Simulation summary

Formula; Space group; Case; Method; Remark; Result
BaZnF4 (barium zinc fluoride); #36; potassium-on-barium substitution; r²SCAN with HSE06 band edges; further charges may be stable; "(0/−1) thermodynamic transition level above the valence band edge 1.86 eV; (0/−1) thermodynamic transition level below the conduction band edge 5.28 eV"
HgGa4As4Se; #160; silicon-on-gallium substitution, site 3a: 0 0 0.4; DD-RSH-CAM; -; "(+1/0) thermodynamic transition level above the valence band edge 1.15 eV; (+1/0) thermodynamic transition level below the conduction band edge 0.00 eV"
Rb2CuTaSe4 (rubidium copper tantalum selenide); #70; tungsten-on-tantalum substitution; DFT-HSE06; -; "(+1/0) thermodynamic transition level above the valence band edge 1.48 eV; (+1/0) thermodynamic transition level below the conduction band edge 1.43 eV; (0/−1) thermodynamic transition level above the valence band edge 2.55 eV; (0/−1) thermodynamic transition level below the conduction band edge 0.35 eV"
ZrGe2O6; #15; aluminum-on-zirconium substitution; DFT-HSE06; -; "(+1/0) thermodynamic transition level above the valence band edge 1.31 eV; (+1/0) thermodynamic transition level below the conduction band edge 4.74 eV; (0/−1) thermodynamic transition level above the valence band edge 1.48 eV; (0/−1) thermodynamic transition level below the conduction band edge 4.57 eV"
argutite (GeO2); -; germanium-site vacancy; r²SCAN with HSE06 band edges; -; "(−3/−4) thermodynamic transition level above the valence band edge 2.56 eV; (−3/−4) thermodynamic transition level below the conduction band edge 1.17 eV"
Al2BiSb (aluminum bismuth antimonide); #122; iron-on-aluminum substitution; r²SCAN+rVV10 with HSE06 band edges; -; "(0/−1) thermodynamic transition level above the valence band edge 0.58 eV; (0/−1) thermodynamic transition level below the conduction band edge 0.68 eV"
intermetallic Ba2ZnBi2; #72; bismuth on the zinc site; DFT-HSE06; -; "(+1/−1) thermodynamic transition level above the valence band edge 0.24 eV; (+1/−1) thermodynamic transition level below the conduction band edge 0.31 eV"
Ca2MgAs2; Cmc21; O on As's site, site 4a at 0 0.18 0.75; r²SCAN+rVV10 with HSE06 band edges; -; "(+1/0) thermodynamic transition level above the valence band edge 1.45 eV; (+1/0) thermodynamic transition level below the conduction band edge 0.45 eV; (0/−1) thermodynamic transition level above the valence band edge 1.61 eV; (0/−1) thermodynamic transition level below the conduction band edge 0.29 eV"
CoGeTe; #61; antimony-on-tellurium substitution; DFT-HSE06; -; "(0/−1) thermodynamic transition level above the valence band edge 0.00 eV; (0/−1) thermodynamic transition level below the conduction band edge 0.79 eV"
Zr3GeO8; #121; oxygen interstitial; DFT-HSE06; -; "(0/−2) thermodynamic transition level above the valence band edge 2.48 eV; (0/−2) thermodynamic transition level below the conduction band edge 3.24 eV"
chalcostibite-type CuSbSe2; -; hydrogen in an interstitial position; r²SCAN+rVV10 with HSE06 band edges; -; "(+1/−1) thermodynamic transition level above the valence band edge 0.63 eV; (+1/−1) thermodynamic transition level below the conduction band edge 0.58 eV"
MgS2O7; #2; carbon-on-oxygen substitution, crystallographic site 2i, (x, y, z) = (0.22, 0.52, 0.86); DFT-HSE06; -; "(−1/−2) thermodynamic transition level above the valence band edge 6.34 eV; (−1/−2) thermodynamic transition level below the conduction band edge 1.52 eV"
HfZrO4 (hafnium zirconium oxide); #7; scandium–scandium defect pair (Sc_Hf–Sc_Hf), ordered alloy structure; DFT-HSE06; -; "(0/−2) thermodynamic transition level above the valence band edge 1.34 eV; (0/−2) thermodynamic transition level below the conduction band edge 4.25 eV"
SrSiN2; #14; strontium interstitial; DFT-HSE06; further charges may be stable; "(+2/+1) thermodynamic transition level above the valence band edge 3.10 eV; (+2/+1) thermodynamic transition level below the conduction band edge 0.97 eV; (+1/0) thermodynamic transition level above the valence band edge 3.63 eV; (+1/0) thermodynamic transition level below the conduction band edge 0.45 eV"
Y3CuGeS7; #173; yttrium on the germanium site; r²SCAN with HSE06 band edges; further charges may be stable; "(0/−1) thermodynamic transition level above the valence band edge 0.40 eV; (0/−1) thermodynamic transition level below the conduction band edge 2.46 eV"
ErBi2O4Cl; P4/mmm; Cl vacancy; DFT-HSE06; 4f levels left out; "(+1/0) thermodynamic transition level above the valence band edge 2.45 eV; (+1/0) thermodynamic transition level below the conduction band edge 0.00 eV"
BaGeTeO6; P312; Sb on Te's site; DFT-HSE06; further charges may be stable; "(+1/0) thermodynamic transition level above the valence band edge 0.60 eV; (+1/0) thermodynamic transition level below the conduction band edge 4.43 eV; (0/−1) thermodynamic transition level above the valence band edge 1.25 eV; (0/−1) thermodynamic transition level below the conduction band edge 3.77 eV"
Ba2HfTiO6 (barium hafnium titanium oxide); #99; barium-site vacancy; DFT-HSE06; -; "(+2/+1) thermodynamic transition level above the valence band edge 0.59 eV; (+2/+1) thermodynamic transition level below the conduction band edge 3.47 eV"
Ba3Ca2Si2N6; #15; hydrogen in an interstitial position; r²SCAN with HSE06 band edges; further charges may be stable; "(+1/−1) thermodynamic transition level above the valence band edge 1.48 eV; (+1/−1) thermodynamic transition level below the conduction band edge 1.15 eV"
Na5Pr4Si4O16F; #82; nitrogen-on-oxygen substitution, Wyckoff site 8g, x = 0.05, y = 0.18, z = 0.22; DFT-HSE06; 4f levels left out; "(+1/0) thermodynamic transition level above the valence band edge 1.39 eV; (+1/0) thermodynamic transition level below the conduction band edge 4.85 eV; (0/−1) thermodynamic transition level above the valence band edge 2.54 eV; (0/−1) thermodynamic transition level below the conduction band edge 3.70 eV"
o-HfO2; #29; tantalum–aluminum defect pair (Ta_Hf–Al_Hf); DFT-r2SCAN; -; "(+2/+1) thermodynamic transition level above the valence band edge -0.21 eV; (+1/0) thermodynamic transition level above the valence band edge 0.22 eV; (0/−1) thermodynamic transition level above the valence band edge 4.27 eV; (−1/−2) thermodynamic transition level above the valence band edge 4.49 eV"
K2SnS6O21; P-3; O vacancy, site 6g at 0.18 0.75 0.47; r²SCAN with HSE06 band edges; further charges may be stable; "(+1/0) thermodynamic transition level above the valence band edge 1.02 eV; (+1/0) thermodynamic transition level below the conduction band edge 4.74 eV"
La(CN2)Cl; P21/m; Cl on N's site, site 2e at 0.12 0.25 0.88; r²SCAN with HSE06 band edges; further charges may be stable; "(0/−2) thermodynamic transition level above the valence band edge 3.65 eV; (0/−2) thermodynamic transition level below the conduction band edge 1.01 eV; (−2/−4) thermodynamic transition level above the valence band edge 4.18 eV; (−2/−4) thermodynamic transition level below the conduction band edge 0.48 eV"
SrMoO4 (strontium molybdenum oxide); #14; holmium-on-strontium substitution; r²SCAN with HSE06 band edges; 4f levels left out; "(+1/0) thermodynamic transition level above the valence band edge 4.77 eV; (+1/0) thermodynamic transition level below the conduction band edge 0.97 eV; (0/−1) thermodynamic transition level above the valence band edge 5.60 eV; (0/−1) thermodynamic transition level below the conduction band edge 0.14 eV"